Calculated properties

DD-PBE0 on HSE06 geometries run on m-hafnium(IV) oxide, vacancy-W pair (V_O–W_Hf), charge +2, spin 1, on the O site with 3 Hf at a mean 2.08 Å, about C1 symmetry, nucleus: O with 1 W at 1.93 Å and 2 Hf at 2.12 to 2.22 Å, 1.93 Å from the atom with the most spin finished: ¹⁷O isotropic hyperfine coupling constant = 2.02 MHz, ¹⁷O anisotropic hfi parameter (A∥ − a)/2 = -3.80 MHz, ¹⁷O quadrupole coupling constant = 2.90 MHz, site spin magnetisation (Voronoi-cell integration) = 0.057 electrons
r2SCAN on HSE06 geometries run on monoclinic zirconium(IV) oxide, N-La pair (N_O–La_Zr), charge +3, spin 1/2, on the O site with 3 Zr at a mean 2.09 Å, about C1 symmetry, nucleus: O with 1 N at 1.36 Å and 3 Zr at 2.30 to 2.36 Å, 1.36 Å from the atom with the most spin (remark: in a test radical the isotropic part was over 25% off the all-electron value) finished: ¹⁷O isotropic hyperfine coupling constant = -22.7 MHz, ¹⁷O anisotropic hfi parameter (A∥ − a)/2 = -23.7 MHz
PBEsol on HSE06 geometries run on corundum (aluminum(III) oxide), Zr-Si pair (Zr_Al–Si_Al), charge +1, spin 1/2, about C1 symmetry, nucleus: O with 3 Al at 1.84 to 1.93 Å and 1 Zr at 2.09 Å, 2.09 Å from the atom with the most spin (remark: this charge is never the stable one) finished: ¹⁷O isotropic hyperfine coupling constant = -1.22 MHz, ¹⁷O anisotropic hfi parameter (A∥ − a)/2 = -4.82 MHz, ¹⁷O quadrupole coupling constant = -2.53 MHz, site spin magnetisation (Voronoi-cell integration) = 0.057 electrons